First-principles data

We ran r2SCAN+SOC on n-type carriers in Sr2Cu2ZnO2Se2 [I4/mmm, no. 139] and found that its S (300 K, doping 1e+18 cm⁻³) is -277 uV/K, its S (300 K, doping 1e+19 cm⁻³) is -110 uV/K and its S (300 K, doping 1e+20 cm⁻³) is -30 uV/K. We ran HSE06+SOC on electrons in Zn3Sb2 [C2/m] and found that its S (300 K, doping 1e+18 cm⁻³) is -31 uV/K, its S (300 K, doping 1e+19 cm⁻³) is -118 uV/K and its S (300 K, doping 1e+20 cm⁻³) is -22 uV/K. We ran r2SCAN+SOC on n-type carriers in Cs2Zn3S4 [Ibam, no. 72] and found that its S (300 K, doping 1e+18 cm⁻³) is -423 uV/K, its S (300 K, doping 1e+19 cm⁻³) is -234 uV/K, its S (300 K, doping 1e+20 cm⁻³) is -86 uV/K and its S (300 K, doping 1e+21 cm⁻³) is -30 uV/K. When holes in C6H12O14P2Zn [P-1, no. 2] is calculated with r2SCAN+SOC (remark: The holes are so heavy that they may hop rather than move in bands, which the calculation assumes), the S (300 K, doping 1e+18 cm⁻³) is 726 uV/K, the S (300 K, doping 1e+19 cm⁻³) is 528 uV/K, the S (300 K, doping 1e+20 cm⁻³) is 331 uV/K and the S (300 K, doping 1e+21 cm⁻³) is 144 uV/K. We ran r2SCAN+SOC on electrons in Ca2AuN [Cmcm] (remark: The undoped crystal's own electrons and holes change the coefficient by 10 μV/K or more up to 10²⁰ per cm³ at 300 K, up to 10²⁰ at 600 K and up to 10²⁰ at 900 K, and the second set's often at heavier doping and lower temperature too. Those values, of which some even have their sign reversed, hang on the overlap, and on giving electrons and holes the same relaxation time. r2SCAN can close a real gap. HSE06 gives these bands no gap) and found that its S (300 K, doping 1e+18 cm⁻³) is 22 uV/K, its S (300 K, doping 1e+19 cm⁻³) is 19 uV/K, its S (300 K, doping 1e+20 cm⁻³) is -20 uV/K and its S (300 K, doping 1e+21 cm⁻³) is -21 uV/K. We ran HSE06+SOC on electrons in BaAl2O4 [P6322] and found that its S (300 K, doping 1e+18 cm⁻³) is -390 uV/K, its S (300 K, doping 1e+19 cm⁻³) is -200 uV/K and its S (300 K, doping 1e+20 cm⁻³) is -63 uV/K. When holes in BaLaAgSe3 [Cmcm, no. 63] is calculated with HSE06+SOC, the S (300 K, doping 1e+18 cm⁻³) is 485 uV/K, the S (300 K, doping 1e+19 cm⁻³) is 292 uV/K, the S (300 K, doping 1e+20 cm⁻³) is 130 uV/K and the S (300 K, doping 1e+21 cm⁻³) is 37 uV/K. We ran HSE06+SOC on holes in BiAlBr6 [P-1, no. 2] and found that its S (300 K, doping 1e+18 cm⁻³) is 668 uV/K, its S (300 K, doping 1e+19 cm⁻³) is 470 uV/K, its S (300 K, doping 1e+20 cm⁻³) is 276 uV/K and its S (300 K, doping 1e+21 cm⁻³) is 101 uV/K.